Computed values

formula, system, method, remark, ΔG‡ component at 25 °C from the electronic energy in vacuum [kJ/mol], implicit solvation contribution to the free energy barrier at 25 °C [kJ/mol], zero-point correction to the Gibbs free energy barrier at 25 °C [kJ/mol], thermal enthalpy contribution to the Gibbs free energy of activation at 25 °C [kJ/mol], entropic contribution (−TΔS‡) to the Gibbs free energy of activation at 25 °C [kJ/mol]
aqueous cleavage of the Si-O bond of SiH(CH₃)₂-OSiH₃ (a cluster model of a silylated oxide or low-k film) by H₃PO₄, "3 further explicit waters, etchant at 1 mol/L, direct path with no adduct", ωB97M-V/SMD//B3LYP-D4, this method missed its lab check, -13.0, 49.7, -1.2, 0.9, 52.4